## K1 Sb2 Se6 Tl3 (C2/m, No. 12)
r2SCAN+rVV10 results
minimum Sb–Se interatomic distance: 2.63 Å
minimum Tl–Se interatomic distance: 2.76 Å
minimum K–Se interatomic distance: 3.26 Å

## Cu2 H3 O10 Rb1 Se2 (C2/m, No. 12)
r2SCAN+U results
minimum H–O interatomic distance: 0.97 Å
minimum Se–O interatomic distance: 1.62 Å
minimum Cu–O interatomic distance: 1.94 Å
minimum Rb–O interatomic distance: 2.84 Å

## C₇H₁₆N₂O₄ (P2₁, No. 4)
r2SCAN+rVV10 results
minimum H–O interatomic distance: 0.99 Å
minimum H–N interatomic distance: 1.02 Å
minimum C–H interatomic distance: 1.08 Å
minimum C–O interatomic distance: 1.24 Å

## Ca5Cu2Sn5 (Immm)
DFT (r2SCAN) results
minimum Cu–Sn interatomic distance: 2.68 Å
minimum Ca–Sn interatomic distance: 3.04 Å
first-neighbor distance r(Sn–Sn): 3.08 Å
minimum Ca–Cu interatomic distance: 3.13 Å

## C1 Ca1 K2 O8 Si2 (P6₃22, No. 182)
DFT (r2SCAN) results
minimum C–O interatomic distance: 1.28 Å
minimum Si–O interatomic distance: 1.58 Å
minimum Ca–O interatomic distance: 2.30 Å
minimum K–O interatomic distance: 2.70 Å

## Ba4 Ga1 Ir1 (C2/c, No. 15)
DFT (r2SCAN) results
minimum Ba–Ir interatomic distance: 3.10 Å
minimum Ba–Ga interatomic distance: 3.50 Å

## Ca1 Pb5 Te6 (C2/m, No. 12)
r2SCAN+rVV10 results
minimum Ca–Te interatomic distance: 3.19 Å
minimum Pb–Te interatomic distance: 3.23 Å

## Ag7 Nb1 O24 S6 (R-3, No. 148)
DFT (r2SCAN) results
minimum S–O interatomic distance: 1.46 Å
minimum Nb–O interatomic distance: 1.96 Å
minimum Ag–O interatomic distance: 2.42 Å

## B2 Ga1 Ir5 Y2 (P4/mbm, No. 127)
DFT (r2SCAN) results
minimum Ir–B interatomic distance: 2.24 Å
minimum Ir–Ga interatomic distance: 2.70 Å
minimum Y–B interatomic distance: 2.72 Å

## Ag2 Sc8 Zn1 (C2/m, No. 12)
DFT (r2SCAN) results
minimum Sc–Ag interatomic distance: 2.69 Å
minimum Sc–Zn interatomic distance: 2.79 Å

## Cu1 Hf1 In1 Rh1 (F-43m, No. 216)
DFT (r2SCAN) results
minimum Hf–Cu interatomic distance: 2.78 Å
minimum Hf–Rh interatomic distance: 2.78 Å
minimum Rh–In interatomic distance: 2.78 Å

## Cu1 Sc3 Se1 (C2/m, No. 12)
DFT (r2SCAN) results
first-neighbor distance r(Cu–Cu): 2.47 Å
minimum Sc–Cu interatomic distance: 2.66 Å
minimum Sc–Se interatomic distance: 2.76 Å
first-neighbor distance r(Sc–Sc): 2.80 Å

## Fe1 Ni8 Si2 (Immm, No. 71)
DFT (r2SCAN) results
minimum Ni–Si interatomic distance: 2.30 Å
minimum Fe–Ni interatomic distance: 2.40 Å

## As3 Au1 Ir4 La2 (P-4m2, No. 115)
DFT (r2SCAN) results
minimum Ir–As interatomic distance: 2.36 Å
minimum Ir–Au interatomic distance: 2.62 Å
minimum La–Ir interatomic distance: 3.18 Å

## Cs3 Ge1 Se3 (C2/c, No. 15)
r2SCAN+rVV10 results
minimum Ge–Se interatomic distance: 2.36 Å
minimum Cs–Se interatomic distance: 3.49 Å

## Ag12 Ba2 In7 (P-6, No. 174)
DFT (r2SCAN) results
minimum Ag–In interatomic distance: 2.82 Å
first-neighbor distance r(Ag–Ag): 2.84 Å
minimum Ba–Ag interatomic distance: 3.45 Å